Calculated properties

## clean C54-TiSi₂(001) slab, P atom (bonded to 3 Cl, and to Ti of the surface) of intact adsorbed PCl3, adsorbed at a surface density of 0.64 × 10¹⁴ per cm²
r2SCAN ΔSCF on r2SCAN+rVV10 geometries results
remark: its lab check passed, but had no case like this; the thin slab distorts; the surface is metastable, as it has a lower form; at best metastable, as a reacted form is lower
P 2p3/2 core-level binding energy (CLBE, Fermi-level reference, aligned to one measured peak): 131.95 eV